Calculated properties

La2Mg16Al in R3m / r²SCAN / Vzz at the Al nucleus -1.47 ×10²¹ V/m² / Al-site field-gradient asymmetry parameter 0.00 / modulus of the aluminum nuclear quadrupole coupling e²Qq/h 5.20 MHz / highest-frequency Al NQR line 1.56 MHz
AgGa3Al6 in Cmc21 / r²SCAN / Vzz at the Ag nucleus 4.40 ×10²¹ V/m² / Ag-site field-gradient asymmetry parameter 0.18
Rb2ZnCoF6 in Fm-3m / r²SCAN+U / Vzz at the F nucleus 9.81 ×10²¹ V/m² / F-site field-gradient asymmetry parameter 0.07
KPbHF6 in P1 / r²SCAN / Vzz at the H nucleus 1.51 ×10²¹ V/m² / H-site field-gradient asymmetry parameter 0.11 / modulus of the hydrogen nuclear quadrupole coupling e²Qq/h 0.104 MHz / highest-frequency H NQR line 0.081 MHz
GaSr2BaO4F in I4/mcm, no. 140 / r²SCAN / Vzz at the O nucleus 5.22 ×10²¹ V/m² / O-site field-gradient asymmetry parameter 0.42 / modulus of the oxygen nuclear quadrupole coupling e²Qq/h 3.23 MHz / highest-frequency O NQR line 0.938 MHz / Vzz at the F nucleus -0.115 ×10²¹ V/m² / F-site field-gradient asymmetry parameter 0.00
Ag6Ca5Sr in P2/m, no. 10 / r²SCAN / Vzz at the Sr nucleus -0.31 ×10²¹ V/m² / Sr-site field-gradient asymmetry parameter 0.71 / modulus of the strontium nuclear quadrupole coupling e²Qq/h 2.30 MHz / highest-frequency Sr NQR line 0.368 MHz
Pd6InSb in P4/mmm / r²SCAN / Vzz at the In nucleus 1.05 ×10²¹ V/m² / In-site field-gradient asymmetry parameter 0.00 / modulus of the indium nuclear quadrupole coupling e²Qq/h 19.7 MHz / highest-frequency In NQR line 3.28 MHz / Vzz at the Sb nucleus -0.20 ×10²¹ V/m² / Sb-site field-gradient asymmetry parameter 0.00
CaSn2As2 in R-3m / r²SCAN+rVV10 / Vzz at the Ca nucleus 0.34 ×10²¹ V/m² / Ca-site field-gradient asymmetry parameter 0.00 / modulus of the calcium nuclear quadrupole coupling e²Qq/h 0.336 MHz / highest-frequency Ca NQR line 0.072 MHz / Vzz at the Sn nucleus -6.98 ×10²¹ V/m² / Sn-site field-gradient asymmetry parameter 0.00